Computed values

V₃PtS₇Te in No. 160; SevenNet-0 (machine-learned potential); V/N 19.4 Å^3/atom
Cr3Si-type Mo₃Sn, lead-for-tin substitution, on 1 of 8 sublattice sites; DFT (r2SCAN); D(E) averaged from about 0.4 eV below to about 0.4 eV above E_F 0.560 states/eV per atom
LiNbO3-type zinc metagermanate in No. 161, tellurium-for-zinc substitution, on 1 of 8 sublattice sites; hybrid DFT (HSE06); calculated width of the largest electronic gap close to E_F 2.120 eV; calculated HOMO-LUMO gap 2.120 eV
IrAsTe in No. 29; DFT-PBEsol (remark: doubtful: two programs disagree under PBEsol); heat of formation -0.46 eV atom⁻¹